Crystal & Symmetry & Theory & Volume [Å³ per atom] \\
\hline
Hf1 N4 Ti2 Zr1 & I4/mmm & N12 & 10.4 \\